DFT results

amorphous InGaZnO4 cooled from the melt at 3 K/ps, In atom (with a share of the trapped electrons; neighbours O at 2.14, 2.29 and 2.37 Å; H at 2.16 Å; nearest metal In at 2.96 Å; 1.62 Å from the defect) at an O vacancy holding one H (charge -1; as H on metal; the missing O was bonded to 3 In; nearest metals In at 1.6 Å, In at 2.1 Å, In at 2.2 Å, Ga at 2.9 Å and Ga at 3.5 Å)
functional: r²SCAN ΔSCF
remark: not checked against measurements; a learned potential made the glass; metals trap two of the electrons, and in HSE06 such forms are almost never as stable as charge +1; without the cell's charged background, about 0.2 eV higher per unit of positive charge
ΔBE(In 3d) relative to the In mean in the defect-free film: -0.37 eV